DFT results

tetragonal Ta4Ir (I4/m, No. 87) / PBEsol / incompressibility 244 GPa
orthorhombic CoCuO4 (Cmmm, No. 65), in the unit cell of IrCuO4 / r2SCAN / incompressibility 110 GPa
monoclinic BaHg2BiSb (P21/m, No. 11) / PET-OMat-S (machine-learned potential) / incompressibility 33 GPa
orthorhombic Nb4Mo2Si3Ge (Imma, No. 74) / PET-OMat-S (machine-learned potential) / incompressibility 195 GPa
Cd3SbBr3 (Pm) / r2SCAN / incompressibility 12 GPa
cubic Ba4Pt (Pm-3m, No. 221) / HISS / incompressibility 17 GPa
ZrSi2 (P6422) / r2SCAN / incompressibility 136 GPa
tetragonal Y2Ni3InGe4 (P-4m2, No. 115) / PBEsol / incompressibility 117 GPa
KPtO6I (P312) / r2SCAN / incompressibility 61 GPa
HfV2N2 (Immm), on the lattice of HfTi2N2 / PET-OMAD-S (machine-learned potential) / incompressibility 136 GPa
tetragonal TiCo4Al5 (P4/mmm, No. 123) / MACE-MPA-0 (machine-learned potential) / incompressibility 176 GPa
monoclinic Y2Mg3Si2 (C2/m, No. 12) / PBEsol / incompressibility 65 GPa